Simulation summary

[HSE06 hybrid DFT] MgNiRuGe (F-43m): calculated bandgap = 0.0 eV